{"compound": "L11 PtPd", "space_group": "R-3m", "method": "AM05", "calculated bandgap [eV]": 0.00}
{"compound": "GeSi5N8", "space_group": "Pm, no. 6", "system": "under biaxial strain of -0.75% in the (001) plane", "method": "GFN1-xTB (tight binding)", "calculated bandgap [eV]": 3.97}